According to HSE06 on r2SCAN geometries, a Zn atom (bonded to 4 O; 3.67 Å from the defect) at an O vacancy holding one H (charge -1; as H on metal; the missing O was bonded to 3 In and 1 Zn; nearest metals In at 1.7 Å, Zn at 2.0 Å, In at 2.5 Å, In at 2.7 Å and In at 2.8 Å) in underdense amorphous InGaZnO₄ of density 5.53 g/cm³ (remark: such values missed their lab check; a learned potential made the glass; it may ionize in a larger cell; metals trap two of the electrons, and in HSE06 such forms are almost never as stable as charge +1) has a quadrupole coupling C_Q of ⁶⁷Zn of 24.1 MHz.
According to LAK on r2SCAN geometries, a Zn atom (bonded to 4 O at 1.91 to 1.98 Å) (the lower in coupling of 2 such) in amorphous In-Zn oxide (In:Zn = 1:5) (defect-free, quenched sample 2) (remark: such values missed their lab check; a learned potential made the glass) has a quadrupole coupling C_Q of ⁶⁷Zn of 12.9 MHz.